First-principles data

1. Ta2Se in P4/nmm: vdW-DF-cx magnetic moment 0.00 μB/atom
2. ZrNi4Au in F-43m: r²SCAN (remark: the magnetic order is undecided) magnetic moment 0.10 μB/atom